Calculated properties

- thermal AB-cycle ALD of NiSi2 (A = Ni(PF3)4, B = SiH3N(CH3)2) on Si-terminated NiSi2(111), doses: 10 Pa for 2 s then 100 Pa for 10 s, with 5 s purges: a mean-field microkinetic model on RPBE//rev-vdW-DF2 (worse than guessing on published processes) (remark: this model missed its lab check; no growth of NiSi2; that may be false, as this functional puts deposition too far uphill) net Ni loading per cycle at T = 400 °C 0.00 atoms/nm², net Si loading per cycle at T = 400 °C 0.00 atoms/nm²
- Si(111), with one Cl on each top Si atom, etch step (*Si)3SiCl + Cl(g) → (*Si)2SiCl2 + *Si• (Cl• breaking the Si-Si back bond), 1.15 nm² cell: r2SCAN+rVV10 (remark: without the halogen atom's spin-orbit coupling) zero-point correction to the adsorption energy before reaction 0 eV, zero-point contribution to the reaction energy, referenced to the separated reactants and taken to the product 0.03 eV
- gas-phase reaction BMe2(iBu) → BMe2 + iBu: r2SCAN-D4//PBE0-D3(BJ) (remark: not checked against measurements) ΔH_diss(298 K) of the bond 385.3 kJ/mol
- atomic F adsorbed on α-cristobalite SiO2(101) with 4.9 OCH3 per nm², coverage 0.61 per nm², reacted: HF (with H from the surface, unbound): rev-vdW-DF2//r2SCAN+rVV10 (remark: not checked against measurements; other products may be lower) reactive adsorption energy relative to the gas-phase molecule (negative = exothermic) -2.29 eV
- amorphous InGaZnO4 (cooled at 270 K/ps), O atom (neighbours In at 2.03 Å (which has 5 O), In at 2.15 Å (5 O), In at 2.28 Å (6 O)), defect-free, quenched sample 8: LAK ΔSCF on r2SCAN geometries (remark: not checked against measurements; a learned potential made the glass) O 1s XPS binding energy shift vs. the mean over O atoms in the defect-free film -0.19 eV
- gaseous SiMe2(SMe)⁻, singlet, anion of: (methanethiolato)dimethylsilicon: ωB97X-D3(BJ) zero-point vibrational energy 3.040 eV
- Sb substituting for Si at the (011) twin boundary in C54 TiSi2, one solute atom per 1.13 nm², with a the shortest axis and c the longest: PBEsol (remark: not checked against measurements) segregation energy at the most stable site, relative to a substitutional site in bulk TiSi2 (negative = favorable segregation) -0.14 eV
- Cu in Fm-3m, #225, decohesion at a (110) layer of tin atoms substituting for copper, tin sheet concentration 2.77/nm², equivalent to 1 in every 4 primitive planar cells, neutral supercell, split at an interlayer distance of 1.26 Å: PBEsol on rescaled r2SCAN geometries (remark: the same calculation in r2SCAN missed its lab check) segregation energy per Sn atom from the bulk to the relaxed fracture surface (negative for an embrittler) -1.54 eV, relative change in relaxed work of separation with respect to the pure crystal -17.9 %